LaMgNiZn2 in Imm2; DFT (r2SCAN); formation energy from the elements: -0.27 eV/atom
CsAuP in Cmce; r²SCAN+rVV10; E_hull: 0.0 meV/atom; E_coh: 3.30 eV/atom; density ρ: 6.64 g/cm^3; formation energy per atom including spin-orbit coupling: -0.585 eV/atom